Calculated properties

Calculations on the (11-20) surface of GaAlNP (P3m1) (3.5 Å film) with DFT-LDA (remark: doubtful: it includes the strain energy of another functional's geometry) yield a surface energy per unit area of 0.48 J/m2.

With DFT (PBE), we obtain for WMnAs (P4/nmm) a cell parameter a of 3.774 Å, a lattice parameter c of 5.964 Å, a mass density of 12.27 g/cc, an average nearest-neighbor distance ⟨dNN⟩ of 2.485 Å and a minimum interatomic distance of 2.455 Å.

With DFT (PBEsol), we obtain for a substitutional S impurity at the Cl site (S_Cl) in vacancy-ordered double perovskite cesium titanium(IV) chloride (1 out of 24) a total spin magnetic moment of the cell of 1 Bohr magnetons and a largest on-site spin moment of 0.442 Bohr magnetons.

With rev-vdW-DF2, we obtain for Sn3S2 (P2_1/m) a mean interlayer distance of 6.332 Å.

With PBE0, we obtain for YSc2Al2N5 (C2/m) a theoretical band-gap energy of 2.42 eV.

With DFT (PBEsol), we obtain for the (10-10) facet of ScAgGe (P-62m) (9.8 Å thin film) a surface energy per unit area of 1.62 J/m2.

With DFT (PBE), we obtain for the (0001) facet of ilmenite cadmium metastannate (R-3) (19.7 Å thin film) (remark: doubtful: it includes the strain energy of another functional's geometry) a surface energy per unit area of 0.66 J/m2.

With LDA (VWN), we obtain for the (10-10) facet of elemental ruthenium (4.7 Å thin film) (remark: doubtful: it includes the strain energy of another functional's geometry) a surface energy per unit area of 3.40 J/m2.

With r2SCAN meta-GGA, we obtain for sodium bismuth disulfide (R-3m) (remark: doubtful: it includes the strain energy of another functional's geometry) a formation energy from the elements of -0.89 eV per atom.

With DFT (PBEsol), we obtain for a neutral Zr interstitial in ZrGeSb (P4/nmm) (24-atom cell) an electronic density of states near the Fermi level (within about 0.4 eV) of 0.311 states/eV per atom.

With DFT (PBEsol), we obtain for the (100) facet of tetragonal zirconium trialuminide (6.0 Å thin film) a surface energy per unit area of 1.88 J/m2.

Calculations on As substituting for P in AlP (I-4m2) (under -0.8% of biaxial strain in the (001) plane, 1 in 27) with revPBE+D3(BJ) yield a theoretical widest band gap in the vicinity of the Fermi level of 1.690 eV and a theoretical HOMO-LUMO gap of 1.690 eV. Experiment gives undoped AlP (phase not stated) a band gap of 2.45 eV (approximate).

Calculations on ordered K0.75Na0.25Ta0.5Nb0.5O3 (P-4m2) with SevenNet-l3i5+D3(BJ) (machine-learned potential) yield an average volume per atom of 12.9 Å³/atom.

Calculations on InAlCTe (R3m) with DFT (PBEsol) yield an average volume per atom of 20.2 Å³/atom.

Calculations on the (100) facet of ordered In0.2Ga0.8As (I-4) (13.7 Å thin film) with DFT (PBEsol) yield a VBM depth below vacuum of 4.97 eV.

Calculations on the (100) surface of ZrRuNiSi2 (I-4m2) (3.8 Å film) with r2SCAN+rVV10 (remark: doubtful: it includes the strain energy of another functional's geometry) yield a surface energy per unit area of 2.40 J/m2.